Simulation summary

| formula | symmetry | system | functional | remark | result |
|---|---|---|---|---|---|
| Ge1 Ir3 Mn2 | P-3m1 | 6 GPa | rVV10 | - | volume per atom 14.3 Å^3/atom |
| Ag2 O6 Ti1 W1 | R3 | - | RPA@r²SCAN | - | formation energy from the elements -1.88 eV/atom |
| HfTe2 | P63mc | - | r²SCAN+D3(BJ) | doubtful | cell length c 13.73 Å |
| C4Cl3CoO4Pb | R3 | - | r²SCAN+D3(BJ) | - | volume per atom 20.1 Å^3/atom |